crystal	symmetry	case	method	remark	result
out-diffusion of H toward the Si/Ti-terminated C54 TiSi2(131) surface	-	axes a < b < c, the most weakly bound atom of an adsorbed layer of 9.5 H atoms/nm² (7 per cell), with the others left on the surface, from its most stable site up to 2.15 Å deep to that on the surface, no tunneling	RPBE + harmonic transition-state theory on rescaled rev-vdW-DF2 geometries and vibrations	not checked against measurements	log₁₀[k(200 °C)/s⁻¹] 11.1; log₁₀[k(300 °C)/s⁻¹] 11.5; log₁₀[k(400 °C)/s⁻¹] 11.7
h-BN	P63/mmc	Al on B's site next to N on B's site, at the measured lattice, charge +1, spin 1/2, about C1 symmetry	PBEsol on HSE06 geometries	-	combined contribution of all aluminum atoms to the net spin magnetisation 0.02 electrons; combined contribution of all boron atoms to the net spin magnetisation 0.13 electrons; combined contribution of all nitrogen atoms to the net spin magnetisation 0.85 electrons